Within DFT-r2SCAN, a neutral Te monovacancy (VTe) in pyrite-type copper ditelluride (24-atom simulation cell, Te-rich chemical potentials) (remark: doubtful: it includes the strain energy of another functional's geometry) is found to have a formation energy of 0.70 eV.
Neutral antisite Si on the Ge sublattice (SiGe) in WGeSi (I4mm, tetragonal) (supercell size: 27 atoms, reference: pure elements) was studied in SevenNet-l3i5 (machine-learned potential), where its formation energy equals -0.59 eV.
Within MACE-MPA-0 (machine-learned potential), a neutral Ta monovacancy (VTa) (site 1 of 2) in TiWTaC$_{3}$ (Pm, monoclinic) (supercell size: 24 atoms, reference: pure elements) is found to have a formation energy of 4.98 eV.
A neutral Ti monovacancy (VTi) in BaAg$_{2}$TiS$_{4}$ (I222, orthorhombic) (supercell size: 32 atoms, reference: pure elements) was studied in DFT-r2SCAN, where its formation energy equals 7.17 eV.
Within DFT (LDA), a neutral Si monovacancy (VSi) in Ge$_{5}$Si (Cm, monoclinic) (30-atom simulation cell, Ge-rich chemical potentials) (remark: doubtful: it includes the strain energy of another functional's geometry) is found to have a formation energy of 3.37 eV.
The neutral Pb self-interstitial (Pb$_{\mathrm{i}}$) in rock-salt lead selenide (Fm-3m, cubic) (32-atom simulation cell, Pb-rich chemical potentials) was studied in DFT-PBEsol (remark: doubtful), where its formation energy equals 2.60 eV.
A neutral Cu monovacancy (VCu) in vulcanite (copper monotelluride) (Pmmn, orthorhombic) (32-atom simulation cell, Cu-rich chemical potentials) was studied in vdW-DF (remark: doubtful: it includes the strain energy of another functional's geometry), where its formation energy equals -0.14 eV.
Within MACE-MPA-0 (machine-learned potential), a neutral Zn vacancy (site 4 of 6) in Zn6S5Se (P3m1) (36-atom cell, from the pure elements) is found to have a formation energy of 3.65 eV.
A neutral Hg-on-Ge antisite in Hg2GeO4 (Fddd) (28-atom cell, from the pure elements) was studied in PBE+D3(BJ), where its formation energy equals 6.75 eV.
Within DFT-PBEsol, a neutral N monovacancy (VN) (next to 1 Si) in Zr$_{3}$Si$_{3}$N$_{8}$ (R3, rhombohedral) (supercell size: 28 atoms, reference: pure elements) is found to have a formation energy of 3.22 eV.
Neutral antisite Ag on the Cu sublattice (AgCu) (next to 2 Ag, 7 Al and 3 Cu) in AgCu$_{4}$Al$_{5}$ (Cm, monoclinic) (supercell size: 30 atoms, reference: pure elements) was studied in DFT-PBEsol, where its formation energy equals 0.48 eV.
A neutral P monovacancy (VP) (site 3 of 8) in ordered In$_{0.75}$Ga$_{0.25}$P (P3m1, trigonal) (supercell size: 48 atoms, reference: pure elements) was studied in SCAN (remark: doubtful: it includes the strain energy of another functional's geometry), where its formation energy equals 3.46 eV.
Within DFT-PBE, a neutral Si monovacancy (VSi) (site 4 of 5) in ordered Si$_{0.5}$Ge$_{0.5}$ (P1, triclinic) (30-atom simulation cell, Si-rich chemical potentials) is found to have a formation energy of 2.64 eV.
A neutral Al monovacancy (VAl) (next to 8 Al, 2 Nb and 2 Ti) in TiNbAl$_{6}$ (C2/m, monoclinic) (supercell size: 24 atoms, reference: pure elements) was studied in SCAN (remark: doubtful: it includes the strain energy of another functional's geometry), where its formation energy equals 2.62 eV.
Neutral antisite Cd on the Te sublattice (CdTe) (site 1 of 6) in PbCdTe$_{2}$ (P1, triclinic) (supercell size: 24 atoms, reference: pure elements) was studied in DFT-PBE (remark: doubtful: it includes the strain energy of another functional's geometry), where its formation energy equals 1.56 eV.
Within MACE-MPA-0 (machine-learned potential), neutral antisite Al on the Ga sublattice (AlGa) (site 3 of 4) in Ga$_{2}$AlN$_{3}$ (Cm, monoclinic) (supercell size: 24 atoms, reference: pure elements) is found to have a formation energy of -1.87 eV.
A neutral Al-on-Sb antisite (next to 3 Al and 1 Sc) in ScAlSb2 (R3m) (28-atom cell, from the pure elements) was studied in PET-OMat-S (machine-learned potential), where its formation energy equals 2.33 eV.
A neutral Mo-on-Nb antisite in NbMoSe4 (P-6m2) (24-atom cell, from the pure elements) was studied in SCAN (remark: doubtful: it includes the strain energy of another functional's geometry), where its formation energy equals 0.53 eV.
Within DFT-r2SCAN, neutral antisite Cd on the Zn sublattice (CdZn) in ordered Cd$_{0.5}$Zn$_{0.5}$Te (P3m1, trigonal) (supercell size: 36 atoms, reference: pure elements) (remark: doubtful) is found to have a formation energy of -0.08 eV.
Within DFT-r2SCAN, neutral antisite Ge on the Te sublattice (GeTe) (next to 3 Bi and 3 Ge) in a sheet of ScGeBiTe$_{4}$ (supercell size: 28 atoms, reference: pure elements) is found to have a formation energy of 2.08 eV.
Within PET-OMat-S (machine-learned potential), a neutral N vacancy (site 2 of 8) in SiGe5N8 (Pm) (28-atom cell, from the pure elements) is found to have a formation energy of 2.32 eV.
A neutral Hf monovacancy (VHf) in monoclinic hafnium oxide (P2$_{1}$/c, monoclinic) (24-atom simulation cell, O-rich chemical potentials) was studied in DFT-PBEsol (remark: doubtful), where its formation energy equals 5.95 eV.
Neutral antisite Sn on the Si sublattice (SnSi) (site 4 of 4) in ordered Sn$_{0.2}$Si$_{0.8}$C (P3m1, trigonal) (supercell size: 30 atoms, reference: pure elements) was studied in DFT-PBEsol, where its formation energy equals 2.22 eV.
Within DFT (LDA), a neutral F interstitial in diamond cubic Si (Fd-3m) (32-atom cell, from the pure elements) (remark: doubtful: it includes the strain energy of another functional's geometry) is found to have a formation energy of -1.91 eV.